DFT results

Formula  Space group  Case  Functional  Computed gap between the highest occupied and lowest unoccupied levels [eV]
monoclinic ordered Ga0.375Al0.625As0.75Sb0.25  Cm  tin dopant on an antimony site (next to 3 Al and 1 Ga), 1 out of 6  HSE06 hybrid DFT  0.000
monoclinic ordered Ga0.25Al0.75As0.625Sb0.375  Cm  neutral gallium vacancy (next to 2 As and 2 Sb), 32 atoms per supercell  HSE06 hybrid DFT  0.000